Relaxed structures from a DFT study of these cases:
- the reaction In* + F* + CF3COOH(g) → In(CF3COO)* + HF(g) at a top In atom (originally bonded to 6 F) on InF3(01-12)
- the reaction In(CF3COO)* + 2 F* → In vacancy + InF2(CF3COO)(g) at a top In atom (originally bonded to 6 F) on InF3(01-12)
- the reaction In* + 3 F* → In vacancy + InF3(g) at a top In atom (originally bonded to 6 F) on InF3(01-12)
- the reaction In* + 3 F* + CF3COOH(g) → In vacancy + InF2(CF3COO)(g) + HF(g) at a top In atom (originally bonded to 6 F) on InF3(01-12)
- the vacancy left by removing a top In atom (originally bonded to 6 F) and 3 F on InF3(01-12)
- the etch reaction InF3(s) + CF3COOH(g) → InF2(CF3COO)(g) + HF(g) of bulk InF3 (R-3c)
- a top In atom (originally bonded to 6 F) carrying 1 CF3COO (the surface has 1 F fewer) on InF3(01-12)

They can include metastable forms and reference structures, such as a clean host or a free molecule. Learned potentials proposed many of the starting structures, and made any amorphous part.

A slab (2 C, 74 F, 24 In and 2 O atoms), relaxed in r2SCAN+rVV10 with the first 24 atoms held:
102
Lattice="11.4597 0 0 5.7299 10.2496 0 0 0 30" pbc="T T F"
F 4.925 1.24 6.003
F 10.655 1.24 6.003
F 7.801 6.435 6
F 13.531 6.436 6
F 10.554 8.828 6.565
F 16.284 8.828 6.565
F 7.689 9.105 6.56
F 13.419 9.105 6.56
F 5.389 3.709 6.727
F 11.118 3.709 6.727
F 2.524 3.971 6.723
F 8.254 3.971 6.723
In 0.406 0.037 7.272
In 6.136 0.037 7.272
F 1.966 1.437 7.312
F 7.696 1.437 7.312
In 3.796 2.465 7.317
In 9.526 2.465 7.317
In 6.662 5.218 7.319
In 12.392 5.218 7.319
F 4.825 6.239 7.313
F 10.555 6.239 7.314
In 9 7.645 7.278
In 14.73 7.645 7.277
F 4.722 0.989 8.479
F 10.466 0.999 8.485
F 7.557 6.723 8.461
F 13.281 6.725 8.459
F 9.619 8.379 9.129
F 15.361 8.369 9.125
F 6.772 9.576 9.128
F 12.483 9.578 9.127
F 3.721 3.341 9.198
F 9.442 3.335 9.2
F 6.609 4.323 9.196
F 12.354 4.301 9.185
F 5.851 6.788 10.543
F 11.574 6.759 10.519
F 2.999 0.879 10.588
F 8.736 0.863 10.618
F 8.769 5.931 10.631
F 14.518 5.909 10.603
F 5.958 1.762 10.686
F 11.675 1.755 10.736
In 4.095 2.559 11.101
In 9.811 2.564 11.11
In 6.927 5.112 11.113
In 12.676 5.098 11.095
In 9.802 7.653 11.083
In 15.512 7.653 11.093
In 6.944 10.232 11.104
In 12.66 10.235 11.104
F 13.642 8.452 11.466
F 5.086 4.3 11.591
F 10.818 4.309 11.564
F 7.994 8.518 11.597
F 16.607 9.344 11.578
F 10.857 9.357 11.614
F 2.32 3.445 11.687
F 8.036 3.46 11.671
F 4.297 1.799 13.041
F 7.233 5.91 13.025
F 13.003 5.865 13.013
F 4.389 6.829 12.985
F 10.158 6.895 12.997
F 1.441 0.657 13.072
F 7.109 0.67 13.067
F 9.928 1.871 13.083
F 12.022 3.452 13.72
F 14.878 9.205 13.676
F 6.354 3.486 13.753
F 9.17 9.209 14.118
F 12.085 8.62 14.701
F 6.117 8.736 14.679
F 3.416 3.955 14.807
In 4.915 2.498 14.9
In 10.538 2.619 14.931
F 9.063 4.087 14.943
In 13.022 4.891 14.857
In 7.188 5.033 14.907
In 10.237 7.634 14.922
In 4.314 7.717 14.86
In 13.481 10.158 14.894
In 7.58 10.209 14.974
F 11.387 6.04 15.453
F 5.602 6.247 15.533
F 14.221 6.452 15.487
F 8.439 6.613 15.463
F 6.112 0.964 15.633
F 11.686 1.046 15.621
F 3.284 1.384 15.599
F 8.923 1.472 15.604
F 6.09 3.732 16.194
F 11.906 3.66 16.194
F 14.701 8.981 16.171
O 10.033 8.458 16.878
O 7.959 9.365 16.899
C 9.003 8.919 17.418
C 9.054 8.985 18.967
F 9.65 10.135 19.319
F 9.757 7.973 19.471
F 7.834 8.963 19.496

A molecule (2 C, 5 F, 1 In and 2 O atoms), relaxed in r2SCAN+rVV10:
10
pbc="F F F"
In 0.706 2.089 0.099
F 0.455 3.037 1.753
F 1.527 2.832 -1.474
O -0.875 0.631 -0.329
C -0.075 -0.288 -0.005
C -0.587 -1.741 -0.082
F 0.339 -2.604 0.315
F -1.665 -1.875 0.694
F -0.928 -2.022 -1.342
O 1.103 -0.06 0.37
